DFT results

| formula | case | method | shortest non-bonded adsorbate C to surface H distance [Å] | maximum adsorption-induced C–H bond length change [Å] | largest adsorption-induced change in C-C bond length [Å] |
|---|---|---|---|---|---|
| C₂H₆ adsorption on OH- and H-covered Ge(100)-2×1, one OH and one H per dimer, all OH on the same side of the row | non-dissociative adsorption, θ = 0.78 nm⁻² | r2SCAN+rVV10 | 2.37 | 0.003 | 0.000 |